DFT results

Q: What does PET-MAD-S 1.6 (machine-learned potential) give for Hf3Nb5C5N3 (Amm2) (remark: doubtful: the cell and its end members may not have kept one structure)?
A: The energy of mixing from Hf3Nb5N8 and Hf3Nb5C8 in the Amm2 structure is -27.69 meV/atom.